Simulation summary

alpha2-Ti3Ga, +1.5% uniaxial strain along [11-20] | PET-MAD-S 1.6+D3(BJ) (machine-learned potential) (remark: without LO-TO splitting) | maximum zone-center phonon frequency (no LO-TO splitting): 293 cm-1
Cs4Si3Te3 (#42) | PET-OMAD-S (machine-learned potential) (remark: without LO-TO splitting) | maximum zone-center phonon frequency (no LO-TO splitting): 412 cm-1
SnGeS2 (P4mm) | rVV10 (remark: without LO-TO splitting) | maximum zone-center phonon frequency (no LO-TO splitting): 200 cm-1
HfZrSi2Se8 (I-4m2) | MACE-MPA-0 (machine-learned potential) (remark: without LO-TO splitting) | maximum zone-center phonon frequency (no LO-TO splitting): 369 cm-1